Relaxed structures from a DFT study of an ordered monolayer of the carboxylic acid C9H18O2 (R-COOH → RCOO* + H*, R = octyl, H* on a surface anion) on bare β-Ga2O3(010)

They can include metastable forms, forms that only their symmetry keeps from distorting, and reference structures, such as a clean host or a free molecule. Many lattices were held, and may come from another functional. Learned potentials proposed many of the starting structures, and made any amorphous part.

A slab (27 C, 24 Ga, 54 H and 42 O atoms), relaxed in rev-vdW-DF2 with the first 20 atoms held:
147
Lattice="2.8843 11.8541 0 -5.7975 0 0 0 0 42" pbc="T T F"
O -4.342 0.069 1.014
O -4.298 3.641 1.036
O -1.664 3.983 1
O -1.263 7.878 1
O 1.372 8.219 1.035
O 1.416 11.791 1.014
Ga -4.383 1.8 1.404
Ga -0.049 4.481 1.366
Ga -2.877 7.38 1.366
Ga 1.456 10.06 1.404
Ga -1.458 0.983 2.488
Ga -2.792 4.064 2.471
Ga -0.135 7.796 2.471
Ga -1.469 10.877 2.488
O 0.099 5.854 2.574
O -3.025 6.006 2.574
O 0.068 2.008 2.723
O -2.979 2.07 2.684
O 0.053 9.79 2.684
O -2.995 9.852 2.723
O -1.495 0.031 4.147
O -1.622 4.059 4.109
O -1.298 7.8 4.101
O 1.299 7.978 4.139
O -1.435 11.843 4.138
O -4.225 3.879 4.159
Ga 0.006 4.915 4.221
Ga -2.927 6.955 4.195
Ga -4.473 1.91 4.263
Ga 1.535 9.96 4.259
Ga -0.125 7.818 5.646
Ga -1.464 1.027 5.706
O -3.029 2.072 5.715
Ga -2.776 4.041 5.662
O -3.004 5.938 5.716
O 0.104 9.802 5.698
Ga -1.469 10.815 5.676
O 0.13 1.953 5.789
O 0.034 5.909 5.76
O -3.064 9.906 5.766
O -1.602 4.067 7.25
O -1.402 7.875 7.158
O 1.3 7.986 7.208
O -1.472 0.011 7.292
Ga -4.429 1.905 7.301
O -4.284 3.883 7.304
Ga -2.97 6.935 7.278
Ga 1.522 9.931 7.312
O -1.41 11.826 7.258
Ga -0.008 4.986 7.398
O -3.048 2.079 8.653
Ga -2.829 4.007 8.722
Ga -0.283 7.83 8.681
O 0.16 9.699 8.714
Ga -1.589 1.033 8.824
O -3.103 5.933 8.849
O -2.971 10.015 8.832
Ga -1.301 10.802 8.78
O 0.082 1.82 8.864
O 0.173 6.048 8.898
H -4.122 6.003 9.081
H -2.874 9.229 9.44
H 0.293 2.415 9.616
O -1.589 8.143 10.083
O -1.618 3.782 10.343
O -1.741 0.191 10.541
O -1.071 11.554 10.522
O -3.806 3.874 10.643
C -2.638 3.735 11.136
C 0.062 11.665 11.113
H -0.302 6.091 11.375
C -1.633 7.751 11.355
H 0.501 7.639 11.593
C -0.396 7.063 11.898
O -2.639 7.968 12.038
H -0.909 1.981 12.426
H 1.741 9.896 12.473
C -2.431 3.514 12.605
C 0.118 11.335 12.58
H -0.271 3.607 12.66
H -0.7 10.625 12.789
H 2.26 11.541 12.845
H -3.265 2.886 12.966
C -1.074 2.922 12.983
H -3.023 0.412 13.126
H -2.572 4.497 13.094
C 1.472 10.795 13.054
C -0.409 6.886 13.415
H 1.012 5.26 13.457
H -4.055 6.859 13.627
H -1.287 6.283 13.71
C 0.877 6.247 13.941
H -0.554 7.872 13.896
H -5.209 1.178 14.372
C -0.988 2.659 14.486
H -2.763 8.99 14.476
C 1.45 10.458 14.546
H -4.644 2.826 14.704
H 0.648 9.719 14.744
H -1.794 1.957 14.782
H -2.211 10.63 14.846
C 0.356 2.098 14.945
H -1.192 3.599 15.034
C -3.017 9.898 15.053
H 1.181 11.362 15.129
H -3.39 4.537 15.497
C 0.888 6.076 15.46
H -2.764 6.178 15.697
H 0.05 5.42 15.769
H 0.697 7.056 15.94
C -3.594 5.506 15.992
H -3.8 0.339 16.374
C 0.39 1.79 16.441
H -1.469 8.09 16.534
C -3.034 9.584 16.55
H -0.402 1.054 16.681
H -3.269 1.998 16.689
H 1.954 8.859 16.762
H -0.892 9.735 16.833
C -4.06 1.262 16.931
H 0.134 2.708 17.005
C -1.71 9.027 17.074
H 2.506 10.501 17.115
H -2.036 3.778 17.512
C -3.564 5.305 17.507
H -1.416 5.422 17.688
H -4.386 4.624 17.808
C -2.232 4.747 18.009
H -3.769 6.269 18.01
C -4.035 0.969 18.431
H 0.505 11.403 18.378
H -0.145 7.243 18.592
C -1.714 8.758 18.58
H -4.818 0.224 18.668
H -1.89 1.22 18.748
H -2.534 8.056 18.82
C -2.676 0.465 18.917
H 0.442 8.894 18.893
H -4.312 1.887 18.983
C -0.388 8.195 19.091
H -1.952 9.696 19.115
C -2.178 4.565 19.525
H -2.962 3.872 19.87
H -1.206 4.161 19.85
H -2.689 0.229 19.993
H -2.331 5.526 20.044
H -0.416 8.007 20.176

A slab (27 C, 24 Ga, 54 H and 42 O atoms), relaxed in rev-vdW-DF2 with the first 20 atoms held:
147
Lattice="2.8843 11.8541 0 -5.7975 0 0 0 0 42" pbc="T T F"
O -4.342 0.069 1.014
O -4.298 3.641 1.036
O -1.664 3.983 1
O -1.263 7.878 1
O 1.372 8.219 1.035
O 1.416 11.791 1.014
Ga -4.383 1.8 1.404
Ga -0.049 4.481 1.366
Ga -2.877 7.38 1.366
Ga 1.456 10.06 1.404
Ga -1.458 0.983 2.488
Ga -2.792 4.064 2.471
Ga -0.135 7.796 2.471
Ga -1.469 10.877 2.488
O 0.099 5.854 2.574
O -3.025 6.006 2.574
O 0.068 2.008 2.723
O -2.979 2.07 2.684
O 0.053 9.79 2.684
O -2.995 9.852 2.723
O -1.491 0.021 4.138
O -4.226 3.885 4.148
O -1.632 4.061 4.111
O -1.3 7.799 4.11
O -1.433 11.838 4.14
Ga -0.001 4.908 4.204
Ga -2.928 6.946 4.216
O 1.299 7.976 4.153
Ga -4.465 1.91 4.259
Ga 1.542 9.95 4.258
Ga -1.458 1.047 5.676
O -3.033 2.062 5.699
Ga -2.796 4.049 5.671
O 0.054 5.908 5.738
Ga -0.138 7.813 5.664
O 0.106 9.796 5.703
Ga -1.466 10.821 5.683
O 0.134 1.962 5.771
O -2.975 5.954 5.752
O -3.058 9.903 5.775
O -1.582 3.989 7.223
O -1.338 7.836 7.23
O -1.487 0.037 7.26
Ga -4.424 1.915 7.293
O -4.261 3.866 7.251
Ga -0.005 4.911 7.31
O 1.34 7.991 7.272
Ga 1.501 9.958 7.287
O -1.45 11.837 7.266
Ga -2.923 6.897 7.374
O -3.072 2.118 8.682
Ga -0.116 7.868 8.705
O 0.133 9.787 8.662
Ga -1.608 1.071 8.776
Ga -2.777 4.046 8.75
O 0.178 5.951 8.847
Ga -1.338 10.825 8.795
O 0.083 1.807 8.858
O -3.105 5.875 8.871
O -2.997 10.02 8.854
H 1.215 5.898 9.057
H 0.192 2.483 9.563
H -3.175 9.388 9.583
O -1.433 3.736 10.286
O -1.326 7.973 10.362
O -1.762 0.22 10.501
O 0.869 7.908 10.634
O -1.09 11.541 10.565
O -3.574 3.885 10.833
C -0.302 7.853 11.136
C 0.056 11.72 11.111
C -2.363 3.752 11.185
H -0.736 1.874 12.422
H 1.5 9.785 12.435
H 0.165 3.383 12.55
C -1.994 3.629 12.642
H 0.643 5.744 12.622
C -0.492 7.584 12.608
C 0.167 11.492 12.595
H -1.486 7.123 12.742
H 2.326 11.323 12.696
H 1.599 7.185 12.922
H -0.74 10.96 12.926
C -0.714 2.846 12.95
H -1.909 4.662 13.033
C 1.441 10.735 12.998
H -2.733 0.632 13.083
H -0.526 8.554 13.14
H -2.862 3.186 13.16
C 0.633 6.708 13.165
H -5.159 0.829 14.33
H -3.08 8.696 14.413
C -0.583 2.613 14.458
C 1.465 10.461 14.502
H -4.237 2.316 14.588
H -4.069 4.67 14.66
C 0.536 6.471 14.669
H -2.191 10.198 14.703
H -1.499 2.104 14.824
H 0.543 9.917 14.791
C -5.166 1.789 14.882
H -0.418 5.962 14.915
H -3.141 6.15 14.921
H -0.562 3.589 14.982
C -3.12 9.654 14.966
H 1.43 11.421 15.053
C -4.089 5.64 15.191
H 0.506 7.442 15.201
H -1.005 11.601 16.298
C -5.138 1.515 16.387
H -1.888 7.615 16.443
C -3.141 9.382 16.471
H -2.999 1.246 16.596
H -2.858 3.629 16.64
H -0.269 0.982 16.674
C -4.111 5.393 16.697
H 1.724 8.841 16.727
H -1.007 9.121 16.728
C -3.93 0.704 16.855
H -5.165 2.478 16.933
H -1.975 5.134 16.919
H 0.754 4.858 16.968
C -1.942 8.582 16.979
H -3.194 10.345 17.013
C -2.904 4.591 17.186
H -4.152 6.361 17.231
H 0.234 10.511 18.279
C -3.943 0.412 18.357
H -0.681 6.576 18.481
C -1.987 8.324 18.487
H -1.792 0.171 18.636
H -1.609 2.567 18.613
H -1.984 11.715 18.609
C -2.912 4.316 18.69
H -2.913 7.771 18.731
H 0.159 8.106 18.819
C 0.159 11.467 18.821
H -3.999 1.366 18.913
H -3.834 3.764 18.952
H -0.758 4.088 18.961
C -0.774 7.545 18.997
H -2.061 9.29 19.02
C -1.688 3.526 19.153
H -2.967 5.275 19.238
H 0.113 11.242 19.898
H -0.842 7.346 20.078
H -1.727 3.302 20.23

A slab (27 C, 24 Ga, 54 H and 42 O atoms), relaxed in rev-vdW-DF2 with the first 20 atoms held:
147
Lattice="2.8843 11.8541 0 -5.7975 0 0 0 0 42" pbc="T T F"
O -4.342 0.069 1.014
O -4.298 3.641 1.036
O -1.664 3.983 1
O -1.263 7.878 1
O 1.372 8.219 1.035
O 1.416 11.791 1.014
Ga -4.383 1.8 1.404
Ga -0.049 4.481 1.366
Ga -2.877 7.38 1.366
Ga 1.456 10.06 1.404
Ga -1.458 0.983 2.488
Ga -2.792 4.064 2.471
Ga -0.135 7.796 2.471
Ga -1.469 10.877 2.488
O 0.099 5.854 2.574
O -3.025 6.006 2.574
O 0.068 2.008 2.723
O -2.979 2.07 2.684
O 0.053 9.79 2.684
O -2.995 9.852 2.723
O -1.495 0.024 4.136
O -1.629 4.067 4.124
O -1.298 7.792 4.108
O 1.297 7.969 4.137
O -1.433 11.845 4.138
O -4.226 3.89 4.153
Ga 0.002 4.918 4.223
Ga -2.928 6.95 4.202
Ga -4.47 1.917 4.258
Ga 1.536 9.951 4.255
Ga -1.467 1.042 5.675
O -3.032 2.081 5.706
Ga -2.789 4.049 5.679
O -2.997 5.947 5.738
Ga -0.127 7.814 5.655
O 0.108 9.79 5.69
Ga -1.461 10.813 5.673
O 0.125 1.967 5.772
O 0.027 5.905 5.771
O -3.05 9.887 5.752
O -1.479 0.02 7.241
O -1.384 7.866 7.205
O 1.312 7.981 7.216
Ga -4.445 1.889 7.287
O -4.289 3.89 7.273
O -1.62 4.086 7.308
Ga -2.956 6.934 7.307
Ga 1.542 9.945 7.291
O -1.415 11.812 7.258
Ga -0.015 4.992 7.412
O -3.046 2.069 8.624
Ga -2.902 3.998 8.73
Ga -0.206 7.859 8.694
O 0.177 9.726 8.673
Ga -1.58 1.03 8.774
O 0.064 1.853 8.817
O -2.986 10.022 8.802
Ga -1.321 10.766 8.781
O -3.12 5.93 8.894
O 0.169 6.057 8.917
H -4.158 6.011 9.098
H 0.348 2.456 9.557
H -3.194 9.413 9.613
O -4.489 3.677 10.322
O -1.159 8.215 10.361
O -1.653 0.128 10.462
O -0.991 11.522 10.52
O -2.305 3.668 10.66
O -3.354 8.416 10.774
C -2.241 7.857 10.978
C 0.187 11.525 11.038
C -3.5 3.429 11.084
H -0.175 6.107 11.448
H -2.795 5.955 11.577
C -2.164 6.753 12.006
H -4.126 1.811 12.274
H 0.003 9.903 12.33
C -0.786 6.196 12.362
H 2.421 10.393 12.391
C 0.344 10.953 12.416
C -3.721 2.828 12.45
H -0.929 5.161 12.712
H -1.674 2.24 12.78
H -0.743 0.202 12.915
H -4.543 3.386 12.934
H -2.699 7.11 12.903
H 0.555 7.792 12.998
C 1.752 11.025 13
H -0.404 11.447 13.065
C -2.464 2.803 13.309
H -2.081 3.835 13.387
H -4.21 5.542 13.549
C -0.03 6.97 13.453
H -0.75 7.442 14.154
C 0.903 6.053 14.251
H -1.995 9.791 14.498
C 1.787 10.582 14.462
H 1.324 9.582 14.559
H -3.027 1.222 14.703
C -2.637 2.259 14.724
H 0.298 5.25 14.72
H -0.575 1.649 14.948
H -3.492 7.579 14.873
H -2.1 11.52 14.859
C -2.597 10.545 15.043
H 1.161 11.261 15.071
H -3.392 2.859 15.268
H -2.442 5.326 15.306
C -4.069 6.751 15.33
H -0.889 3.328 15.385
C -1.302 2.304 15.469
C -3.096 5.817 16.054
H 1.051 7.226 16.068
H -3.661 5.001 16.548
C -2.566 10.242 16.54
H -1.664 7.34 16.58
H -0.564 9.415 16.563
H -3.09 9.288 16.73
C -1.356 1.924 16.946
H -0.637 11.138 16.942
H -1.76 0.899 17.057
H -5.078 1.324 17.091
H -0.563 5.126 17.098
C -2.226 6.534 17.087
C -1.153 10.173 17.118
H 2.652 11.014 17.081
H -2.066 2.589 17.473
H 0.431 3.027 17.453
C 0.02 2.01 17.608
C -1.246 5.615 17.813
H -2.881 7.035 17.825
H -1.776 4.82 18.364
H -0.629 6.17 18.538
H 0.874 8.955 18.635
C -1.116 9.847 18.612
H -1.655 8.899 18.789
H 0.855 10.689 19.022
C 0.019 1.699 19.104
H -3.675 1.13 19.232
C 0.306 9.742 19.16
H -1.675 10.622 19.167
H -0.381 0.68 19.267
H -0.679 2.385 19.619
H -3.99 2.839 19.609
C -4.386 1.815 19.724
H 0.314 9.504 20.234
H -4.394 1.576 20.798

A slab (18 C, 24 Ga, 36 H and 40 O atoms), relaxed in rev-vdW-DF2 with the first 20 atoms held:
118
Lattice="2.8843 11.8541 0 -5.7975 0 0 0 0 42" pbc="T T F"
O -4.342 0.069 1.014
O -4.298 3.641 1.036
O -1.664 3.983 1
O -1.263 7.878 1
O 1.372 8.219 1.035
O 1.416 11.791 1.014
Ga -4.383 1.8 1.404
Ga -0.049 4.481 1.366
Ga -2.877 7.38 1.366
Ga 1.456 10.06 1.404
Ga -1.458 0.983 2.488
Ga -2.792 4.064 2.471
Ga -0.135 7.796 2.471
Ga -1.469 10.877 2.488
O 0.099 5.854 2.574
O -3.025 6.006 2.574
O 0.068 2.008 2.723
O -2.979 2.07 2.684
O 0.053 9.79 2.684
O -2.995 9.852 2.723
O -1.634 4.066 4.125
O -1.315 7.798 4.072
O 1.299 7.977 4.117
O -1.429 11.846 4.14
O -1.491 0.042 4.155
O -4.23 3.875 4.168
Ga 0 4.907 4.221
Ga -2.935 6.942 4.197
Ga -4.474 1.907 4.272
Ga 1.545 9.975 4.27
Ga -0.116 7.83 5.564
Ga -1.458 1.014 5.731
O -3.022 2.071 5.73
Ga -2.791 4.043 5.683
O -3.003 5.945 5.732
O 0.12 9.798 5.695
Ga -1.445 10.82 5.684
O 0.138 1.944 5.811
O 0.037 5.913 5.756
O -3.045 9.913 5.754
O -1.375 7.87 7.097
O 1.323 7.982 7.132
O -1.474 0.007 7.328
Ga -4.414 1.871 7.322
O -4.273 3.908 7.298
O -1.616 4.127 7.296
Ga -2.934 6.951 7.29
O -1.392 11.788 7.291
Ga 0.001 4.99 7.399
Ga 1.642 9.942 7.387
Ga -0.098 7.821 8.454
O -3.01 2.11 8.624
Ga -2.861 4.034 8.743
O 0.077 1.908 8.842
O 0.097 9.606 8.826
O -2.987 9.729 8.826
Ga -1.464 10.637 8.762
Ga -1.567 1.059 8.851
O -3.094 5.991 8.899
O 0.12 6.083 8.931
H -4.091 6.058 9.146
H 0.397 2.452 9.604
O -4.238 3.745 10.408
O -0.938 11.596 10.373
O -1.6 0.086 10.502
O -2.037 3.734 10.588
C 0.218 11.323 10.865
H 2.072 9.374 10.997
C -3.196 3.5 11.105
H -0.439 9.521 11.717
H -5.016 1.69 11.942
C 0.345 10.27 11.926
C 1.728 9.623 12.017
H -2.301 7.427 12.119
H 2.454 10.358 12.412
H -2.504 2.106 12.525
C -3.292 2.88 12.473
H 1.033 7.62 12.464
C -4.666 2.294 12.798
H 0.395 3.11 12.915
C 1.712 8.378 12.902
H 0.054 10.736 12.889
C -2.699 7.766 13.096
H -2.997 3.645 13.214
H -0.874 5.62 13.436
H -0.725 0.503 13.5
H -2.006 8.551 13.461
H -3.359 5.802 13.717
H -3.956 0.552 13.847
H 1.288 8.628 13.895
C -4.637 1.404 14.04
C -2.692 6.604 14.089
C -0.219 0.86 14.418
C -1.297 6.046 14.367
H -0.628 6.882 14.649
H -0.845 1.682 14.815
H -4.201 1.947 14.9
H 0.783 10.781 14.902
H 0.718 4.227 14.985
H -3.139 6.946 15.043
H -2.472 10.743 15.001
H -1.834 4.101 15.164
C 2.723 11.569 15.43
C -1.262 4.995 15.479
C 1.347 11.03 15.821
C 0.161 4.592 15.862
H -0.486 8.918 16.044
H 2.037 9.025 16.226
H -5.416 0.045 16.337
H 0.717 5.454 16.267
H 0.763 11.824 16.325
H -1.786 5.392 16.368
H 0.172 3.796 16.624
C 1.4 9.788 16.712
C 0.015 9.2 16.986
H -0.634 9.93 17.497
H 0.072 8.299 17.618
H 1.899 10.038 17.665

A slab (18 C, 24 Ga, 36 H and 40 O atoms), relaxed in rev-vdW-DF2 with the first 20 atoms held:
118
Lattice="2.8843 11.8541 0 -5.7975 0 0 0 0 42" pbc="T T F"
O -4.342 0.069 1.014
O -4.298 3.641 1.036
O -1.664 3.983 1
O -1.263 7.878 1
O 1.372 8.219 1.035
O 1.416 11.791 1.014
Ga -4.383 1.8 1.404
Ga -0.049 4.481 1.366
Ga -2.877 7.38 1.366
Ga 1.456 10.06 1.404
Ga -1.458 0.983 2.488
Ga -2.792 4.064 2.471
Ga -0.135 7.796 2.471
Ga -1.469 10.877 2.488
O 0.099 5.854 2.574
O -3.025 6.006 2.574
O 0.068 2.008 2.723
O -2.979 2.07 2.684
O 0.053 9.79 2.684
O -2.995 9.852 2.723
O -1.623 4.06 4.11
O -1.316 7.787 4.072
O 1.297 7.976 4.118
O -1.431 11.848 4.145
O -1.495 0.045 4.152
O -4.229 3.873 4.177
Ga 0.005 4.913 4.223
Ga -2.94 6.941 4.195
Ga -4.486 1.904 4.282
Ga 1.542 9.977 4.273
Ga -0.122 7.833 5.567
Ga -1.476 1.025 5.721
Ga -2.772 4.034 5.659
O -3.017 5.932 5.724
O 0.108 9.795 5.686
Ga -1.448 10.83 5.698
O 0.123 1.947 5.817
O -3.04 2.08 5.756
O 0.035 5.911 5.764
O -3.047 9.917 5.756
O -1.381 7.866 7.095
O 1.319 7.987 7.131
O -1.619 4.092 7.246
Ga -2.942 6.949 7.274
O -1.414 11.803 7.306
O 1.354 11.841 7.292
Ga -4.468 1.881 7.365
O -4.315 3.886 7.398
Ga -0.02 4.999 7.413
Ga 1.642 9.936 7.39
Ga -0.105 7.843 8.461
O -3.089 2.099 8.737
Ga -2.806 3.994 8.746
Ga -1.664 0.979 8.833
O 0.08 9.625 8.826
O -3.01 9.757 8.84
Ga -1.477 10.65 8.786
O 0.004 1.791 8.871
O -3.063 5.967 8.864
O 0.138 6.107 8.928
H -4.047 6.05 9.136
H 0.011 2.557 9.491
O -1.283 3.854 10.105
O -1.788 0.124 10.539
O -1.132 11.553 10.465
O -3.315 4.179 10.888
C -2.065 4.112 11.105
C -0.008 11.602 11.068
H 0.182 5.449 11.48
H -1.041 6.504 12.212
C -1.432 4.376 12.441
C -0.462 5.573 12.365
H -0.505 10.202 12.542
C -0.009 11.19 12.516
H -0.416 1.026 12.593
H -0.854 3.476 12.717
H -3.744 6.726 12.69
H 2.037 10.512 12.688
H -3.596 0.023 13.022
H -2.216 4.533 13.197
C 1.33 11.153 13.244
C -0.916 0.666 13.51
H 0.869 7.796 13.455
C 0.404 5.68 13.619
C 1.407 6.835 13.582
H -1.705 1.405 13.749
H 0.962 4.732 13.737
H -4.38 2.127 13.893
H -1.809 7.908 14.017
H 1.15 10.657 14.215
H -0.236 5.777 14.519
H -2.145 11.605 14.511
C 0.084 0.607 14.667
H -3.002 8.988 14.749
C -4.895 1.885 14.846
C -3.531 6.888 14.848
C -2.497 8.013 14.88
H 0.221 2.735 15.04
H -3.008 5.92 14.969
H -2.527 3.287 15.165
H 0.095 8.997 15.374
H -0.458 0.38 15.605
H 1.605 6.982 15.731
H -3.186 0.94 15.785
C -3.863 1.797 15.971
C -3.034 3.073 16.125
H -1.07 10.128 16.104
C -1.687 8.035 16.178
C -0.618 9.127 16.205
H -3.714 3.926 16.305
H -1.211 7.047 16.325
H -4.378 1.576 16.926
H -2.377 8.168 17.031
H -1.301 2.156 17.084
H -0.042 9.113 17.143
C -1.996 2.997 17.244
H -1.397 3.92 17.302
H -2.478 2.848 18.223

A slab (18 C, 24 Ga, 36 H and 40 O atoms), relaxed in rev-vdW-DF2 with the first 20 atoms held:
118
Lattice="2.8843 11.8541 0 -5.7975 0 0 0 0 42" pbc="T T F"
O -4.342 0.069 1.014
O -4.298 3.641 1.036
O -1.664 3.983 1
O -1.263 7.878 1
O 1.372 8.219 1.035
O 1.416 11.791 1.014
Ga -4.383 1.8 1.404
Ga -0.049 4.481 1.366
Ga -2.877 7.38 1.366
Ga 1.456 10.06 1.404
Ga -1.458 0.983 2.488
Ga -2.792 4.064 2.471
Ga -0.135 7.796 2.471
Ga -1.469 10.877 2.488
O 0.099 5.854 2.574
O -3.025 6.006 2.574
O 0.068 2.008 2.723
O -2.979 2.07 2.684
O 0.053 9.79 2.684
O -2.995 9.852 2.723
O -1.623 4.06 4.11
O -1.316 7.787 4.072
O 1.297 7.976 4.118
O -1.431 11.849 4.145
O -1.495 0.045 4.153
O -4.229 3.873 4.178
Ga 0.005 4.913 4.224
Ga -2.94 6.941 4.195
Ga -4.486 1.904 4.283
Ga 1.542 9.977 4.273
Ga -0.123 7.832 5.567
Ga -1.475 1.025 5.722
Ga -2.772 4.035 5.66
O -3.017 5.932 5.724
O 0.107 9.795 5.685
Ga -1.448 10.83 5.697
O 0.123 1.947 5.817
O -3.04 2.08 5.757
O 0.035 5.911 5.764
O -3.047 9.917 5.756
O -1.381 7.866 7.095
O 1.319 7.987 7.131
O -1.619 4.093 7.247
Ga -2.942 6.949 7.274
O -1.414 11.804 7.306
O 1.354 11.841 7.293
Ga -4.467 1.882 7.365
O -4.314 3.887 7.399
Ga -0.02 4.999 7.414
Ga 1.642 9.935 7.39
Ga -0.105 7.842 8.461
O -3.088 2.1 8.736
Ga -2.806 3.995 8.748
Ga -1.663 0.98 8.834
O 0.081 9.625 8.825
O -3.009 9.756 8.839
Ga -1.476 10.649 8.784
O 0.005 1.792 8.871
O -3.062 5.968 8.865
O 0.137 6.107 8.929
H -4.044 6.051 9.139
H 0.015 2.556 9.494
O -1.285 3.853 10.112
O -1.781 0.119 10.539
O -1.126 11.552 10.462
O -3.321 4.177 10.886
C -2.072 4.105 11.11
C -0.001 11.588 11.063
H 0.179 5.43 11.511
H -1.046 6.486 12.238
C -0.472 5.552 12.391
C -1.448 4.359 12.452
H -0.475 10.149 12.503
C 0.003 11.146 12.502
H -0.428 1.009 12.606
H -0.877 3.455 12.728
H -3.764 6.707 12.737
H 2.056 10.488 12.67
H -0.714 11.807 13.023
H -2.238 4.515 13.202
C 1.34 11.113 13.233
C -0.92 0.629 13.519
H 0.845 7.767 13.507
C 1.386 6.807 13.629
C 0.384 5.65 13.652
H -1.717 1.356 13.773
H 0.942 4.702 13.769
H -4.379 2.088 13.904
H -1.843 7.89 14.063
H 1.164 10.601 14.196
H -0.262 5.741 14.548
H -2.141 11.566 14.504
C 0.086 0.564 14.67
H -3.034 8.958 14.816
C -4.895 1.842 14.855
C -3.554 6.855 14.895
C -2.524 7.984 14.932
H -3.028 5.887 15.01
H 0.219 2.691 15.052
H -2.524 3.241 15.181
H 0.057 8.993 15.413
H -0.451 0.328 15.61
H -3.19 0.893 15.796
H 1.581 6.942 15.779
C -3.865 1.752 15.982
C -3.033 3.025 16.14
C -1.702 7.996 16.223
H -1.111 10.097 16.177
H -3.71 3.879 16.324
C -0.646 9.101 16.255
H -1.214 7.012 16.352
H -4.382 1.53 16.936
H -1.307 2.094 17.096
H -2.386 8.111 17.084
H -0.058 9.078 17.186
C -1.996 2.939 17.259
H -1.391 3.857 17.323
H -2.479 2.788 18.238

A slab (9 C, 24 Ga, 18 H and 38 O atoms), relaxed in rev-vdW-DF2 with the first 20 atoms held:
89
Lattice="2.8843 11.8541 0 -5.7975 0 0 0 0 42" pbc="T T F"
O -4.342 0.069 1.014
O -4.298 3.641 1.036
O -1.664 3.983 1
O -1.263 7.878 1
O 1.372 8.219 1.035
O 1.416 11.791 1.014
Ga -4.383 1.8 1.404
Ga -0.049 4.481 1.366
Ga -2.877 7.38 1.366
Ga 1.456 10.06 1.404
Ga -1.458 0.983 2.488
Ga -2.792 4.064 2.471
Ga -0.135 7.796 2.471
Ga -1.469 10.877 2.488
O 0.099 5.854 2.574
O -3.025 6.006 2.574
O 0.068 2.008 2.723
O -2.979 2.07 2.684
O 0.053 9.79 2.684
O -2.995 9.852 2.723
O -1.501 0.026 4.146
O -4.236 3.872 4.149
O -1.617 4.058 4.08
O -1.33 7.816 4.074
O -1.426 11.825 4.148
Ga 0.003 4.919 4.22
Ga -2.945 6.938 4.216
O 1.295 7.994 4.15
Ga -4.481 1.888 4.289
Ga 1.56 9.974 4.262
Ga -2.796 4.011 5.596
Ga -0.159 7.838 5.581
Ga -1.487 1.013 5.72
O -3.047 2.046 5.727
O -2.973 5.933 5.743
O 0.041 5.939 5.747
O 0.118 9.811 5.741
Ga -1.448 10.868 5.728
O 0.136 1.874 5.804
O -3.052 9.962 5.792
O -1.546 3.962 7.117
O -1.394 7.933 7.134
O -4.285 3.89 7.178
O 1.385 7.99 7.201
O -1.555 0.028 7.34
Ga 1.533 9.963 7.307
Ga -4.56 1.921 7.448
Ga -0.014 4.966 7.374
Ga -2.901 6.865 7.375
O -1.393 11.81 7.362
Ga -2.854 4.111 8.481
Ga -0.063 7.732 8.462
Ga -1.5 1.249 8.783
Ga -1.3 10.732 8.85
O 0.087 2.023 8.903
O -3.024 2.294 8.862
O -2.922 5.864 8.909
O -0.002 5.993 8.894
O 0.131 9.563 8.861
O -2.979 9.886 8.885
H 2.267 10.084 9.671
O -1.857 0.149 10.372
O -1.187 11.576 10.555
C -2.947 0.103 11.045
H -0.36 4.502 11.026
H -1.777 6.608 10.957
H -4.659 2.332 11.142
H -3.702 4.606 11.444
H 0.7 6.731 11.39
H -0.698 8.895 11.356
H -2.207 2.513 11.869
C -1.389 6.91 11.946
H -2.403 8.853 11.881
C 0.024 4.788 12.023
C 0.004 6.311 12.142
C -1.401 8.433 12.073
C -4.36 2.663 12.154
C -4.38 4.191 12.215
C -2.92 0.549 12.473
C -2.99 2.095 12.528
H -2.082 6.476 12.691
H -0.665 4.354 12.774
H -1.971 0.206 12.914
H -5.117 2.258 12.856
H -3.766 0.106 13.019
H 0.4 6.608 13.135
H -1.09 8.757 13.081
H -3.97 4.527 13.189
H -2.726 2.403 13.555

A slab (9 C, 24 Ga, 18 H and 38 O atoms), relaxed in rev-vdW-DF2 with the first 20 atoms held:
89
Lattice="2.8843 11.8541 0 -5.7975 0 0 0 0 42" pbc="T T F"
O -4.342 0.069 1.014
O -4.298 3.641 1.036
O -1.664 3.983 1
O -1.263 7.878 1
O 1.372 8.219 1.035
O 1.416 11.791 1.014
Ga -4.383 1.8 1.404
Ga -0.049 4.481 1.366
Ga -2.877 7.38 1.366
Ga 1.456 10.06 1.404
Ga -1.458 0.983 2.488
Ga -2.792 4.064 2.471
Ga -0.135 7.796 2.471
Ga -1.469 10.877 2.488
O 0.099 5.854 2.574
O -3.025 6.006 2.574
O 0.068 2.008 2.723
O -2.979 2.07 2.684
O 0.053 9.79 2.684
O -2.995 9.852 2.723
O -1.598 4.046 4.074
O -1.31 7.802 4.08
O 1.31 7.988 4.147
O -1.427 11.836 4.142
O -1.5 0.037 4.152
O -4.221 3.867 4.152
Ga 0.018 4.923 4.217
Ga -2.929 6.941 4.22
Ga -4.486 1.888 4.263
Ga 1.555 9.973 4.289
Ga -2.765 4.024 5.584
Ga -0.128 7.851 5.595
Ga -1.476 0.992 5.736
O -3.041 2.05 5.743
O -2.967 5.924 5.748
O 0.05 5.929 5.744
O 0.12 9.813 5.724
Ga -1.439 10.846 5.711
O 0.128 1.898 5.794
O -3.063 9.986 5.805
O -1.529 3.934 7.132
O -1.377 7.901 7.119
O -4.304 3.872 7.206
O 1.362 7.971 7.181
Ga -4.45 1.897 7.306
O -1.367 11.832 7.328
O -1.531 0.05 7.373
Ga -0.018 4.995 7.376
Ga -2.907 6.894 7.376
Ga 1.639 9.94 7.454
Ga -2.852 4.128 8.466
Ga -0.068 7.746 8.48
Ga -1.421 10.61 8.763
Ga -1.619 1.119 8.868
O 0.052 1.976 8.87
O -3.046 2.296 8.861
O -2.921 5.869 8.895
O -0.003 5.994 8.915
O 0.101 9.566 8.857
O -3.011 9.848 8.912
H -5.199 1.868 9.677
O -1.041 11.742 10.324
O -1.725 0.302 10.597
H 0.572 4.171 10.779
C 0.013 11.776 11.043
H -4.159 6.405 11.146
H -2.718 4.313 11.162
H -1.714 6.63 11.192
H -0.697 9.087 11.329
H -3.099 8.739 11.535
H -4.625 2.728 11.673
C -4.764 3.824 11.719
C -3.442 4.551 11.969
C -3.608 6.069 12.042
C -2.279 6.82 12.125
C -2.454 8.325 12.334
C -1.133 9.096 12.347
H -2.191 10.991 12.365
H 0.312 4.031 12.528
C -0.086 11.422 12.504
C -1.295 10.543 12.829
H 0.868 10.957 12.805
H -2.973 4.181 12.9
H -4.236 6.318 12.921
H -3.021 0.535 13.042
H -1.666 6.408 12.952
H -0.396 8.579 12.99
H -2.986 8.495 13.292
H -1.461 10.55 13.919
